r2SCAN+rVV10 predicts that Fe2GdSi2 [#139] has a B0 of 130 GPa.
r²SCAN gives Lu2Ca2O5 [#63] a magnetization M of 0.00 μB/atom.
r2SCAN+D4 gives MoSeS [P-3m1] a magnetization M of 0.00 μB/atom.
GGA-PBE gives MnPO4 [Cmcm] a magnetization M of 0.67 μB/atom.